Computed values

r²SCAN+rVV10 gives C11H15NO (P-1, #2) a mean Bader charge (C) of 0.15 e, a mean Bader charge (H) of 0.07 e, a mean Bader charge (O) of -1.28 e and a mean Bader charge (N) of -1.32 e.